Computed values

[r2SCAN+D3(BJ)] BiTeO3I (space group P2_1/c, #14), tin incorporated on the bismuth sublattice, 1 in 4: net spin magnetization integrated over the cell = 1 μ_B, highest spin moment of any atom = 0.189 μ_B
[r2SCAN] BaPtAs2O8 (space group C2/m, #12), tin incorporated on the arsenic sublattice, 1 in 6: net spin magnetization integrated over the cell = 1 μ_B, highest spin moment of any atom = 0.338 μ_B
[r2SCAN] Mg2GaSbN4 (space group Pmn21), Au substituting for Mg, 1 in 8: net spin magnetization integrated over the cell = 1 μ_B, highest spin moment of any atom = 0.282 μ_B
[HSE03] UOTe (space group P4/nmm, #129), chlorine incorporated on the oxygen sublattice, 1 in 8: net spin magnetization integrated over the cell = 17 μ_B, highest spin moment of any atom = 1.783 μ_B
[r2SCAN] BaLa2Te4 (space group Cmcm, #63), bismuth incorporated on the tellurium sublattice (next to 2 Ba and 2 La), 1 in 16: net spin magnetization integrated over the cell = 1 μ_B, highest spin moment of any atom = 0.476 μ_B
[LDA] PbC4O4 (space group I41/amd), neutral O interstitial, 36-atom cell: net spin magnetization integrated over the cell = 2 μ_B, highest spin moment of any atom = 1.573 μ_B
[LDA] SrBi2O4 (space group C2/m, #12), cadmium incorporated on the bismuth sublattice (site 1 of 2), 1 in 8: net spin magnetization integrated over the cell = 0.999 μ_B, highest spin moment of any atom = 0.389 μ_B
[LDA] Ag2CdSiS4 (space group Pmn21), Cu substituting for Cd, 1 in 4 (remark: doubtful): net spin magnetization integrated over the cell = 0.000 μ_B, highest spin moment of any atom = 0.000 μ_B
[BLYP] tetragonal SrTiO3 (space group I4/mcm), Nb substituting for Ti, 1 in 8 (remark: doubtful): net spin magnetization integrated over the cell = 0.041 μ_B, highest spin moment of any atom = 0.006 μ_B
[HSE12] CuGa4AlTe8 (space group P-42m, #111), silicon incorporated on the gallium sublattice, 1 in 8 (remark: doubtful): net spin magnetization integrated over the cell = 0.000 μ_B, highest spin moment of any atom = 0.000 μ_B
[r2SCAN] Cs3IrO4 (space group I4/mmm, #139), rhodium incorporated on the iridium sublattice, 1 in 4: net spin magnetization integrated over the cell = 8 μ_B, highest spin moment of any atom = 0.934 μ_B
[TASK] Mg3V2O8 (space group Cmce, #64), silver incorporated on the magnesium sublattice (site 2 of 2), 1 in 6: net spin magnetization integrated over the cell = 1 μ_B, highest spin moment of any atom = 0.465 μ_B
[HSE06] Cs2VCl4Br2 (space group I4/mmm, #139), barium incorporated on the cesium sublattice, 1 in 8: net spin magnetization integrated over the cell = 5 μ_B, highest spin moment of any atom = 1.295 μ_B
[AM05] NaCaIrH6 (space group F-43m), neutral Ir vacancy, 72-atom cell (remark: doubtful: the moment doesn't fit the electron count, so bands are partly filled on this k-mesh): net spin magnetization integrated over the cell = 0.851 μ_B, highest spin moment of any atom = 0.021 μ_B
[PBEsol+SOC] chalcopyrite ZnSiAs2 (space group I-42d, #122), manganese incorporated on the silicon sublattice, 1 in 10: net spin magnetization integrated over the cell = 3.011 μ_B, highest spin moment of any atom = 3.318 μ_B, maximum on-site orbital magnetic moment (absolute value) = 0.025 μ_B
[PBEsol+SOC] MgZnGa2Al2O8 (space group Imm2), neutral H interstitial, 28-atom cell: net spin magnetization integrated over the cell = 1 μ_B, highest spin moment of any atom = 0.293 μ_B, maximum on-site orbital magnetic moment (absolute value) = 0.003 μ_B
[LDA] ordered In0.875Ga0.125Te0.375Se0.625 (space group P3m1, #156), neutral indium vacancy (site 1 of 7), 48-atom cell (remark: doubtful): net spin magnetization integrated over the cell = 0.330 μ_B, highest spin moment of any atom = 0.049 μ_B
[r2SCAN+D3(BJ)-ATM] ordered In0.5Al0.5As0.25Sb0.75 (space group Cm, #8), tellurium incorporated on the arsenic sublattice (next to 3 Al and 1 In), 1 in 6 (remark: doubtful): net spin magnetization integrated over the cell = 0.333 μ_B, highest spin moment of any atom = 0.036 μ_B
[r2SCAN+rVV10] Cd3S2Te (space group P3m1, #156), neutral cadmium antisite on the tellurium site, 24-atom cell (remark: doubtful): net spin magnetization integrated over the cell = 0.000 μ_B
[r2SCAN] TiAl2Cl8 (space group C2/c, #15), niobium incorporated on the titanium sublattice, 1 in 4: net spin magnetization integrated over the cell = 9 μ_B, highest spin moment of any atom = 2.108 μ_B
[vdW-DF2] BaRhBiO6 (space group P312), neutral Bi interstitial, 27-atom cell: net spin magnetization integrated over the cell = 1 μ_B, highest spin moment of any atom = 0.212 μ_B
[r2SCAN+D3(BJ)] Y2VO5 (space group C2/c, #15), sulfur incorporated on the oxygen sublattice (site 2 of 5), 1 in 20: net spin magnetization integrated over the cell = 4 μ_B, highest spin moment of any atom = 0.748 μ_B
[LDA] ordered Mg0.5Zn0.5Se (space group P1, #1), indium incorporated on the zinc sublattice (site 2 of 3), 1 in 6 (remark: doubtful): net spin magnetization integrated over the cell = 0.232 μ_B, highest spin moment of any atom = 0.050 μ_B
[LDA] antiperovskite Ti3InN, tin incorporated on the indium sublattice, 1 in 8 (remark: doubtful: the moment doesn't fit the electron count, so bands are partly filled on this k-mesh): net spin magnetization integrated over the cell = 0.609 μ_B, highest spin moment of any atom = 0.028 μ_B
[MS0] AlB2N3 (space group P63mc), Zn substituting for Al, 12.5% Zn (remark: doubtful): net spin magnetization integrated over the cell = 1 μ_B, highest spin moment of any atom = 0.225 μ_B
[r2SCAN+D3(BJ)] Li3RuO4 (space group P2/c, #13), fluorine incorporated on the oxygen sublattice (next to 5 Li and 1 Ru), 1 in 16: net spin magnetization integrated over the cell = 1 μ_B, highest spin moment of any atom = 1.647 μ_B
[r2SCAN+rVV10] anatase TiO2, rhodium incorporated on the titanium sublattice, 1 in 10: net spin magnetization integrated over the cell = 1 μ_B
[r2SCAN] Al3As2Sb (space group Pm, #6), neutral arsenic vacancy (site 1 of 4), 48-atom cell (remark: doubtful): net spin magnetization integrated over the cell = 0.500 μ_B, highest spin moment of any atom = 0.064 μ_B
[PBEsol] Mg2GeO4 (space group Imma, #74), bismuth incorporated on the germanium sublattice, 12.5% Bi: net spin magnetization integrated over the cell = 0.926 μ_B, highest spin moment of any atom = 0.152 μ_B
[HLE16] RhCo3Sb12 (space group R-3, #148), neutral cobalt antisite on the antimony site (next to 2 Co), 32-atom cell (remark: doubtful: the moment doesn't fit the electron count, so bands are partly filled on this k-mesh): net spin magnetization integrated over the cell = 2.27 μ_B, highest spin moment of any atom = 1.919 μ_B
[r2SCAN+D3(BJ)-ATM] Cs2TeOF4 (space group Cmcm, #63), antimony incorporated on the tellurium sublattice, 1 in 4: net spin magnetization integrated over the cell = 1 μ_B, highest spin moment of any atom = 0.123 μ_B
[r2SCAN] BaCu3O4 (space group Cmmm, #65), arsenic incorporated on the copper sublattice (site 2 of 2), 1 in 12 (remark: doubtful: the moment doesn't fit the electron count, so bands are partly filled on this k-mesh): net spin magnetization integrated over the cell = 3.745 μ_B, highest spin moment of any atom = 0.586 μ_B